crystal & symmetry & system & theory & remark & result \\
\hline
decomposition of adsorbed Ir(C$_2$H$_4$)$_2$ to adsorbed Ir(C$_2$H$_4$) and adsorbed C$_2$H$_4$ on the Ir(211) surface & - & - & harmonic transition-state theory on rev-vdW-DF2 & this method missed its lab check on barriers & log10 k$_{fwd}$ (s⁻¹) at 200 °C 11.2; log10 k$_{fwd}$ (s⁻¹) at 300 °C 11.5; log10 k$_{fwd}$ (s⁻¹) at 400 °C 11.7; common logarithm of the rate constant of the back reaction in s⁻¹ per site, at 300 °C and unit coverages 4.7 \\
InGaZnO$_4$ in a low-density amorphous state at 4.75 g/cm³ & - & Ga atom (bonded to 5 O; 3.60 Å from the defect) at an O vacancy (charge 0; the missing O was bonded to 3 In; nearest metals In at 1.9 Å, In at 2.1 Å, In at 2.4 Å, Ga at 3.3 Å and Ga at 3.6 Å) & HSE06 on r²SCAN geometries & such values missed their lab check; a learned potential made the glass & gallium-71 quadrupolar coupling C_Q 8.5 MHz \\
perovskite CaHfO3 & - & (111) film at -2% biaxial strain, space group P21/c, pseudocubic axes a ≤ b ≤ c, single domain at 0 K and fixed strain & PBEsol & not checked against measurements & smallest principal component of the static permittivity tensor 23.5; middle eigenvalue of the static dielectric tensor 24.0; maximum static dielectric eigenvalue ε$_{max}$ 35.6 \\
α-quartz SiO$_2$ & P3$_2$21, trigonal & carbon substitutional on oxygen complexed with a carbon substitutional on silicon, charge +1, C1 symmetry, local vibrational mode: the 2nd highest of 3, shared by the defect's C and C & HSE06 at r²SCAN's lattice & its lab check passed, but had no case like this & harmonic frequency 1517 1/cm \\
reaction TiCl4* + Si* → TiCl3* + SiCl* on Si-terminated C54-TiSi2(111) & - & - & RPBE//rev-vdW-DF2 & this method puts whole depositions too far uphill; the surface itself rearranges & reaction energy with each species adsorbed separately -0.43 eV \\
polar o-HfO$_2$ (011) (bulk Pmn2_1, free-standing slab, 5 cation layers) & - & positive termination with F⁻ attached, negative termination with O substituted by F, 1 of each per 43 Å² in-plane cell, indices in the 3.4 × 5.1 × 3.8 Å basis & one-shot HSE06 on r²SCAN+rVV10 orbitals and geometries & this method missed its lab check; it may have no barrier to the lower form; only metastable; the k-mesh can miss a band edge & ionization energy (IE) from the bulk VBM at the face with positive polarization charge 9.31 eV; ionization energy (IE) from the bulk VBM at the face with negative polarization charge 8.89 eV \\
hafnon (HfSiO$_4$) & - & fluorine substitutional on oxygen complexed with interstitial hydrogen, charge-state-specific ground-state geometry & DD-r²SCAN & not checked against measurements & lowest principal elastic dipole moment at charge 0 (positive sign: defect expands the lattice) -1.4 eV; intermediate eigenvalue of the elastic dipole tensor in charge state 0 (positive for lattice expansion) 2.3 eV; largest principal value of the elastic dipole tensor in charge state 0 (positive for lattice expansion) 10.8 eV \\
Si(110) slab with H atoms on the remaining surface sites & - & band of the Si-H stretch of SiH3 bonded to Ge (one mode per cell) at the reacting site before the step SiH3* → SiH* + H2(g) (at two bonded surface atoms (Ge-SiH3 and Ge-H)), simulation cell of 1.3 nm² & PBEsol & not checked against measurements; rough, from few k-points & IR intensity per cell summed over both in-plane directions 170 km/mol \\
the gas-phase reaction WF3(OH)3 → WF2(OH)3 + F & - & - & r²SCAN-D4//PBE0-D3(BJ) & - & ΔH$_{diss}$(298 K) of the bond 488.9 kJ/mol \\
RuH(PF$_3$)$_2$(a) → Ru(PF$_3$)$_2$(a) + H(a) on the Al-terminated (100) face of RuAl & - & - & rev-vdW-DF2 & this method missed its lab check & activation energy from the adsorbed reactant 0.88 eV \\
polar orthorhombic (Pca21) Hf0.5Zr0.5O2 with S on 6.25% of the anion sites & - & stress-free, one quasi-random Hf16Zr16O60S4 cell & LDA & not checked against measurements & unit-cell edge length a 5.275 Å; unit-cell parameter b 5.040 Å; cell length c 5.050 Å \\
reactant complex of the gas-phase reaction HfCpCl3 + HOSiH2OSiH2OH → Hf(OSiH2OSiH2OH)CpCl2 + HCl & - & singlet; path: proton relay through the neighboring OH; second reactant: a molecular model of a pair of neighbouring silanols; surface modeled: silica & ωB97M-V//ωB97X-D3(BJ) & not checked against measurements & H(298 K) − ΣH(free reactants, 298 K) -96.1 kJ/mol \\
F on O's site in a stack of amorphous HfO2 between W(110) electrodes & - & 2.1 Å from the electrode's outer plane at interface 1, at a site bonded to 1 Hf + 3 W, 8.8×10¹³ per cm² & PBEsol & one site in one model; the defect moves or rebonds away from this site & number of electrons the electrode gains from the defect, from Bader analysis 0.48; fluorine Bader charge -0.79 e \\
CoSi$_2$ & Fm-3m, cubic & freestanding 0.82 nm (111) film, 8-layer slab, Si-terminated on both sides, outermost Si–Si interlayer spacing 1.53 Å before relaxation, transport along [10-1] at 300 K & RPBE on rescaled r²SCAN geometries & not checked against measurements & Sharvin conductance per unit width with E$_F$ shifted by -0.2 eV 7.98 G₀/nm; Sharvin conductance per unit width with E$_F$ shifted by -0.1 eV 7.12 G₀/nm; Sharvin conductance per unit width with E$_F$ shifted by +0.1 eV 6.43 G₀/nm; Sharvin conductance per unit width with E$_F$ shifted by +0.2 eV 6.90 G₀/nm \\
the reaction Al(CH3)2Cl* → Al(CH3)Cl* + CH3* on Al/Ir-terminated IrAl(110) & - & - & harmonic transition-state theory on r²SCAN+rVV10//rev-vdW-DF2 & the same calculation in rev-vdW-DF2 missed its lab check on barriers; only an estimate, as no saddle converged & log10 k$_{fwd}$ (s⁻¹) at 200 °C 11.7; log10 k$_{fwd}$ (s⁻¹) at 300 °C 12.1; log10 k$_{fwd}$ (s⁻¹) at 400 °C 12.4; common logarithm of the rate constant of the back reaction in s⁻¹ per site, at 300 °C and unit coverages 9.4; log10 of the probability of reaction per surface impingement from the gas at 300 °C 0.0 \\
near-interface H_i at the GaN(0001)/pseudomorphic Al$_{0.25}$Ga$_{0.75}$N interface & - & in the GaN layer, 2.7 Å from its Ga-polar (0001) boundary with Al$_{0.25}$Ga$_{0.75}$N (interface 1), +1 state bonded to 1 N, -1 state to 3 Ga & HSE06 & one site in one model; one charge is only metastable; its depth differs with its charge; this method missed its lab check; includes rebonding & vertical CTL from q = 0 to q = +1 with respect to the GaN VBM 0.04 eV; structural relaxation energy after vertical charging, q = 0 to q = +1 3.70 eV; offset ΔQ of the potential energy minima in the configuration coordinate diagram, +1/0 7.4 amu^½ Å \\
Cu (fcc) sigma-9 (114)[1-10] symmetric tilt boundary containing Cl & - & area per solute atom of 1.08 nm² & r2SCAN & not checked against measurements & energy change on moving the solute from a substitutional site in bulk Cu to the free-surface site where cleavage leaves it -3.04 eV \\
the reaction MoOBr4* → MoBr4* + O* on Si-terminated hexagonal MoSi2(10-11) & - & - & harmonic transition-state theory on rev-vdW-DF2 & this method missed its lab check on barriers; the surface itself rearranges; only an estimate, as no saddle converged; further bonds break past the saddle & log10 k$_{fwd}$ (s⁻¹) at 200 °C 8.8; log10 k$_{fwd}$ (s⁻¹) at 300 °C 9.6; log10 k$_{fwd}$ (s⁻¹) at 400 °C 10.1; common logarithm of the rate constant of the back reaction in s⁻¹ per site, at 300 °C and unit coverages 3.9 \\
oxidative-addition intermediate for Pt(CH$_3$)$_2$(g) + SiH$_2$Cl$_2$(g) → Pt(SiH$_2$Cl)(CH$_3$)$_2$Cl(g) & - & spin singlet, original and newly formed bonds coexisting & ωB97X-D3(BJ) & - & scissile Si–Cl bond distance 2.10 Å; Mayer bond order of the Si–Cl bond broken in the reaction 1.03; r(Pt–Si) for the bond made in the reaction 2.29 Å; Mayer bond order of the Pt–Si bond formed in the reaction 0.76; r(Pt–Cl) for the bond made in the reaction 2.63 Å; Mayer bond order of the Pt–Cl bond formed in the reaction 0.20 \\
CHOH adsorbate on Ru/Si-terminated RuSi(110) in the CsCl structure & - & - & rev-vdW-DF2 & - & adsorbate net charge from Bader charge analysis -0.01 e; adsorption-induced work function shift Δφ for a surface area of 0.97 nm² per adsorbate -0.23 eV; ω$_{max}$ of the adsorbate (harmonic) 3260 1/cm \\
SiCl$_3$I on Ni-terminated δ-Ni$_2$Si(100), axes b < a < c & - & - & r²SCAN+rVV10//rev-vdW-DF2 & the same calculation in rev-vdW-DF2 missed its lab check on binding energies & G$_{ads}$ (harmonic), 10 Pa, 200 °C -0.18 eV; G$_{ads}$ (harmonic), 10 Pa, 300 °C 0.08 eV; G$_{ads}$ (harmonic), 10 Pa, 400 °C 0.34 eV \\
Σ17 symmetric tilt CSL boundary with GB plane (410) and rotation axis [001] in fcc Al & - & - & LAK + Landauer transport & the same calculation in r2SCAN missed its lab check & specific resistance 0.330 fΩ m²; electron reflection coefficient R (mean) 32.0 %; area-normalized Landauer conductance 0.9701 ×10¹⁵ S/m² \\
amorphous In-Ga-Zn oxide (In:Ga:Zn = 2:1:1) & - & Zn atom (bonded to 4 O; 3.30 Å from the defect) at an O vacancy holding two H (charge 0; as two H on metals; the missing O was bonded to 1 In, 1 Ga and 2 Zn; nearest metals In at 1.9 Å, Ga at 2.0 Å, Zn at 2.1 Å, Zn at 2.2 Å and Zn at 3.6 Å) & r2SCAN & not checked against measurements; a learned potential made the glass; with the core hole its sign may differ & Zn 1s BE shift (initial state only) vs. mean Zn BE of the defect-free film -0.40 eV; initial-state contribution to the Zn 1s binding energy shift, referenced to the same atom with no defect present 0.07 eV \\
W native oxide, modeled as a-WO$_3$ with 4.1 OH/nm² & - & bis(ethylcyclopentadienyl)ruthenium adsorbed on a full inhibitor layer of bis(dimethylamino)dimethylsilane (bound by SiMe2(NMe2)2 + 2 H* → SiC4H13N* + C2H7N; 2.0 per nm²), supercell area of 1.46 nm² & transition-state theory on r²SCAN+rVV10 & not checked against measurements; one patch of a glass that a learned potential made; with estimated vibrations & Arrhenius activation energy E$_a$,des for desorption of the intact molecule, T = 250 °C 0.70 eV; log10(ν$_{des}$ / s⁻¹) for desorption of the intact molecule at 250 °C 18.2; base-10 logarithm of the rate constant for desorption of the intact molecule in s⁻¹ at 150 °C 9.9; base-10 logarithm of the rate constant for desorption of the intact molecule in s⁻¹ at 250 °C 11.5; base-10 logarithm of the rate constant for desorption of the intact molecule in s⁻¹ at 350 °C 12.5 \\